{"compound": "gaseous ZrCl4⁻", "system": "doublet, anion of: zirconium tetrachloride", "method": "ωB97X-D3(BJ)", "zero-point energy [eV]": 0.112, "ω_min (harmonic) [cm-1]": 56, "highest harmonic frequency ω_max [cm-1]": 357}
{"compound": "gaseous InEtCl", "system": "name: chloro(ethyl)indium", "method": "ωB97X-D3(BJ)", "zero-point energy [eV]": 1.773}
{"compound": "gaseous Al(OMe)2⁻", "system": "singlet, anion of: dimethoxoaluminium", "method": "ωB97X-D3(BJ)", "zero-point energy [eV]": 2.242}
{"compound": "gaseous SiCl2(PMe3)", "system": "name: dichloro(trimethylphosphine)silicon", "method": "ωB97X-D3(BJ)", "zero-point energy [eV]": 3.240}
{"compound": "gaseous AlH2(NMe3)", "system": "name: dihydrido(trimethylamine)aluminium", "method": "ωB97X-D3(BJ)", "zero-point energy [eV]": 3.733}
{"compound": "gaseous W(CO)4", "system": "name: tetracarbonyltungsten", "method": "ωB97X-D3(BJ)", "zero-point energy [eV]": 0.911}
{"compound": "gaseous CH2ClCH2Cl⁻", "system": "doublet, in loosely held pieces, anion of: 1,2-dichloroethane", "method": "ωB97X-D3(BJ)", "zero-point energy [eV]": 1.436, "ω_min (harmonic) [cm-1]": 70, "highest harmonic frequency ω_max [cm-1]": 3304}
{"compound": "gaseous CuClBr⁻", "system": "singlet, anion of: bromochlorocopper", "method": "ωB97X-D3(BJ)", "zero-point energy [eV]": 0.048}
{"compound": "gaseous CF3CHO⁺", "system": "doublet, cation of: trifluoroacetaldehyde", "method": "ωB97X-D3(BJ)", "zero-point energy [eV]": 0.842, "ω_min (harmonic) [cm-1]": 28, "highest harmonic frequency ω_max [cm-1]": 2976}
{"compound": "gaseous Ru(C4H6)(CO)⁺", "system": "doublet, cation of: (butadiene)(carbonyl)ruthenium", "method": "ωB97X-D3(BJ)", "zero-point energy [eV]": 2.656}
{"compound": "gaseous WO2(NEtMe)2", "system": "name: bis(ethylmethylamido)dioxotungsten", "method": "ωB97X-D3(BJ)", "zero-point energy [eV]": 6.239}
{"compound": "gaseous Ta(O)Me3", "system": "name: trimethyloxotantalum", "method": "ωB97X-D3(BJ)", "zero-point energy [eV]": 2.900}